Calculated properties

When a surface Zr atom (bonded to 6 O, and to C of the adsorbate; 1.6 Å below the adsorbate-free surface's top heavy atom) beside intact adsorbed Ru(EtCp)2 on hydroxylated monoclinic ZrO2(-111) surface (4.5 bridging OH/nm²) (adsorption density 0.75 nm⁻²) is calculated with PBEsol ΔSCF on r²SCAN+rVV10 geometries (remark: its lab check passed, but had no case like this; its calibration, in a metal, may not carry over; less sure for a transition metal in a compound), the Zr 3d5/2 core-level binding energy (CLBE, from the surface's pre-adsorption vacuum level, aligned to one measured peak) is 185.56 eV.
We ran RPBE on rescaled rev-vdW-DF2 geometries on the Si-terminated CoSi2(111) slab with Pd substituted at one Si site 4.5 Å below the surface (remark: the same calculation in rev-vdW-DF2 missed its lab check on pure metals; the thin clean slab is slightly more stable with its upper planes slid) and found that its substitutional formation energy E_form (Pd supplied by solid palladium, Si removed to solid silicon) is 0.76 eV and its solute segregation energy (zero at the corresponding site 6.1 Å deep, negative where this site is more stable) is -0.01 eV.
We ran HSE06 on r²SCAN geometries on an O atom (neighbours Ga at 1.89 Å (which has 3 O), Ga at 1.89 Å (4 O), Zn at 1.95 Å (4 O); 3.06 Å from the defect) at an O vacancy (charge 0; the missing O was bonded to 3 Ga; nearest metals Ga at 1.3 Å, Ga at 1.8 Å, Ga at 2.9 Å, Zn at 3.4 Å and Ga at 3.5 Å) in a-GaZnO (Ga:Zn = 2:1) (remark: such values missed their lab check; a learned potential made the glass; includes a lasting rearrangement of the glass) and found that its ¹⁷O quadrupole coupling constant (C_Q) is 4.08 MHz and its quadrupole asymmetry parameter η is 0.20.
When Cu on Mg's site in MgZnSe2 (P-4m2) (an ordered alloy) is calculated with HSE06 (remark: less sure for a partly filled d or f shell; a charge may not be stable; the host's gap may be too narrow; this method missed its lab check), the E(+1/0) - E_VBM is 0.05 eV and the E_CBM - E(+1/0) is 2.90 eV.
When an MFM capacitor at V = 0 (film: Pca21 Hf0.5Zr0.5O2 (001), both electrodes: W (110)) (8 cation planes thick, ordered alloy, bcc W strained to fit the film, abrupt single-domain model, polarization counted from cubic fluorite, with Mg in place of all the outermost cations and 1 O removed for each outermost cation at its top interface) is calculated with PBEsol on r²SCAN+rVV10 geometries (remark: not checked against measurements), the average electron barrier of the two contacts, poled up minus poled down is -0.30 eV and the Eup − E_down per unit area is -0.28 J/m2.
When Ni at the Rh(111)/bilayer graphene coincidence interface (solute replacing Rh at its most open site, area per solute 0.81 nm², 13:16 surface unit-cell matching, misorientation 13.9°, graphene ε = -1.6% / -1.6%) is calculated with r²SCAN+rVV10 (remark: not checked against measurements; an idealized interface, with no sites tried inside the graphene), the segregation energy from substitutional solution in bulk rhodium (negative when the solute is bound) is -0.17 eV.
When the reaction NH2* + H* → NH3(g) (recombinative desorption) at two neighbouring top atoms (In-NH2 and In-H) on otherwise H-covered InN(0001) (H on three top atoms in four, 1.30 nm² cell) is calculated with r²SCAN+rVV10 (remark: not checked against measurements; the surface rearranged as it relaxed), the ΔE to the non-interacting products (reaction energy) is 1.32 eV.
When Al(C2H5)3 adsorbed on Al-terminated D023-ZrAl3(110) is calculated with detailed balance with unit sticking on rev-vdW-DF2 (remark: this method missed its lab check on binding energies; some starts fell apart, so it may be short-lived), the base-10 logarithm of the desorption rate constant in s⁻¹ at 200 °C is 4.8, the base-10 logarithm of the desorption rate constant in s⁻¹ at 300 °C is 7.2 and the base-10 logarithm of the desorption rate constant in s⁻¹ at 400 °C is 8.9.
We ran HSE06 on a dangling bond of Ge3≡Ge• type near the Ge(001)/GeO2 interface (1.5 Å into the Ge from interface 2, total charge -1, reaction: Ge-H + H in a bond of the channel → bare Ge + H2) (remark: one path at one site in one model; the bonds that change differ from those named; may include a change elsewhere in the stack; not checked against measurements) and found that its forward energy barrier is 1.34 eV.
We ran ωB97M-V/SMD//B3LYP-D4 with no outer waters on the aqueous species Au(C2H3O2)2⁻ (linear, singlet, ligand bound by 2 carboxyl O; ligand, in any protonation state: acetate) and found that its intrinsic atomic orbital (IAO) charge of the Au atom is 0.49 e and its mean intrinsic atomic orbital charge per acetate ligand is -0.74 e.
When Pd on In's site in InAl3As4 (P-43m) (an ordered alloy) is calculated with r²SCAN (remark: the spin is unsure), the unpaired electron number in the q = +2 state is 1, the unpaired electron number in the q = -2 state is 1, the unpaired electron number in the q = -3 state is 0.0, the Pd local moment for q = +2 (PAW sphere) is 0.22 Bohr magnetons and the Pd local moment for q = -2 (PAW sphere) is 0.39 Bohr magnetons.
When an O atom (neighbours Ga at 1.84 Å (which has 4 O), Ga at 1.92 Å (5 O), In at 2.15 Å (4 O); 5.39 Å from the defect) at an O vacancy holding one H (charge 0; as H on metal; the missing O was bonded to 3 Ga and 1 Zn; nearest metals Ga at 1.7 Å, Ga at 1.9 Å, Ga at 2.5 Å, Zn at 2.7 Å and Ga at 3.6 Å) in amorphous In-Ga-Zn oxide (In:Ga:Zn = 1:4:1) is calculated with r²SCAN (remark: a learned potential made the glass; it may ionize in a larger cell; this form is never the stable one in HSE06), the s-channel spin population in the atom's projector augmented-wave sphere is 0.010 electrons and the p contribution to the atom's net spin in its projector augmented-wave (PAW) sphere is 0.079 electrons.